Calculated properties

DFT-r2SCAN gives Ag2CoGeSe4 in Pmn21 (remark: not the ground state) a formation energy of -0.25 eV per atom.
SevenNet-0 (machine-learned potential) predicts that Hg2CdMgSe4 in I-42m (+2% (110) biaxial strain) has an atomic volume of 30.3 Å³ per atom.
EV93 predicts that Y2O2Te in I4/mmm (-1% (110) biaxial strain) has a computed smallest valence-to-conduction band gap at the same k-point of 2.438 eV.
r2SCAN+D3(BJ) predicts that LuYSi2 in Amm2 has a formation energy of -0.92 eV per atom.
HISS gives D03 AlFe3 (under uniaxial strain of -2.4% in the [111] direction) (remark: doubtful: the cells may be in different spin or electronic states, so their differences needn't come from the stated change) a total magnetic moment per atom of 2.10 μB/atom. When unstrained AlFe3 (Fm-3m) is measured, the saturation moment per atom is 1.3 μB.
DFT-r2SCAN predicts that Cu4Pd5 in I4/mmm has a density of states within about 0.2 eV of the Fermi energy of 0.692 states/eV per atom.
EAM (force field) predicts that Pt3AuPd2Cu6 in I4mm (remark: doubtful: it relaxed to a cell whose proportions differ from the given one's by over 8%) has an atomic volume of 13.2 Å³ per atom.
DD-r2SCANH+SOC gives C5H3ClN2O2 in P1 (at 4 GPa) an absorption edge at α = 10 μm⁻¹ of 4.727 eV, an optical reflectivity at a wavelength of 589 nm of 10.07 %, a n at 589 nm of 1.930, an Im(ñ) at 589 nm of 0.000, a n at 193 nm of 2.067 and an Im(ñ) at 193 nm of 0.533.
DFT-PBEsol predicts that L12 Cu3Pd in Pm-3m has a density of states within about 0.2 eV of the Fermi energy of 0.386 states/eV per atom, a mean Fermi velocity ⟨vF⟩ of 6.897 10⁵ m/s, an isotropic shear modulus μ (Hill approximation) of 57.58 GPa, an isotropic Young's modulus in the Voigt–Reuss–Hill (VRH) scheme of 156.0 GPa, an elastic stiffness coefficient c11 of 219.0 GPa and an elastic stiffness coefficient c12 of 158.3 GPa.
DFT-r2SCAN predicts that GaInPAs in Pmm2 (-1.6% (001) biaxial strain) has an electron effective mass of 0.07 m0.
DFT-PBEsol predicts that Mn3AlTe6 in Pm (at 3 GPa) has a density of states within about 0.2 eV of the Fermi energy of 0.504 states/eV per atom and a highest spin moment of any atom of 3.344 Bohr magnetons.
DFT-r2SCAN gives Pd2CuIn in P4/mmm (-1% biaxial strain in the (110) plane) a lattice strain perpendicular to the (110) planes of 1.026 %.
DFT-r2SCAN gives SnCd2S2Te in P3m1 a density of states within about 0.2 eV of the Fermi energy of 0.086 states/eV per atom.
PBEsol+DMFT gives MnFePtNi5 in Amm2 (+3% uniaxial strain along [100], other dimensions held) a computed Eg of 0.00 eV.
DFT (LDA) predicts that W2VSe4Te2 in P3m1 has a total magnetic moment per atom of 0.05 μB/atom.
DFT-HSE06 gives In2BiAs in P-4m2 a computed Eg of 0.00 eV.
DFT-PBEsol predicts that EuCd in Pnma has a density of states within about 0.4 eV of the Fermi energy of 3.074 states/eV per atom, a spin polarisation in the vicinity of the Fermi level of 75.61 %, an isotropic shear modulus μ (Hill approximation) of 8.00 GPa, an isotropic Young's modulus in the Voigt–Reuss–Hill (VRH) scheme of 21.97 GPa, a highest spin moment of any atom of 6.933 Bohr magnetons and a Poisson's ratio (Voigt–Reuss–Hill average) of 0.373.
DFT-PBEsol predicts that In3PAs2 in P-3m1 has an atomic volume of 21.8 Å³ per atom.
DFT-HSE06 gives Ca4ZnO5 in I4 (+1.5% biaxial strain in the (001) plane) an atomic volume of 13.4 Å³ per atom.
TM gives NbRuCo4 in F-43m a total magnetic moment per atom of 1.07 μB/atom.
DFT (LDA) predicts that K6OSe2 in P-3m1 (+4.5% shear strain between [1-100] and [0001]) has a median optical transition energy of 5.023 eV.
DFT-PBEsol predicts that PdCo3Fe in P-1 (under uniaxial strain of +0.5% in the [010] direction) has a total magnetic moment per atom of 1.58 μB/atom.
DFT-PBEsol predicts that SnAgPd in P4/nmm (using the PdNiSn cell parameters) has a mean nearest-neighbour distance of 2.559 angstrom and a mean Ag-site bond distance (CN = 12) of 2.734 angstrom.
DFT-HSE06 gives Cu2UP2 in P-3m1 (+1.5% (10-10) biaxial strain) a total magnetic moment per atom of 0.40 μB/atom.
r2SCAN+D3(BJ)+SOC predicts that Zn2Si2P3Sb in C2 (remark: doubtful: it includes the strain energy of another functional's geometry) has a formation energy of -0.25 eV per atom.
DFT-HSE06 gives BiScLa3Sb3 in Amm2 (remark: doubtful: it includes the strain energy of another functional's geometry) a formation energy of -1.33 eV per atom.
DFT-HSE06 gives NiPt2Fe3 in C2/m a formation energy of -0.39 eV per atom.
DFT-PBEsol gives PtSrH4 in Immm an atomic volume of 11.8 Å³ per atom.
DFT (LDA) predicts that Sb3Te4 in R-3m (at 4.5 GPa) has a density of states within about 0.2 eV of the Fermi energy of 0.466 states/eV per atom.
MACE-MPA-0 (machine-learned potential) predicts that MgAgInSe2S in P1 (P1 order with 50% unlike pairs) has a total energy with respect to the Cm-ordered phase of -9.961 meV/atom.
DFT-PBEsol predicts that Ag4CdHgSn2S4Se4 in P1 (at 2 GPa) (remark: doubtful: the gap is so narrow that the bands may be crossed or inverted) has a computed Eg of 0.09 eV.
DFT-HSE06 gives GaRhZr in P-62m a density of states within about 0.2 eV of the Fermi energy of 0.479 states/eV per atom.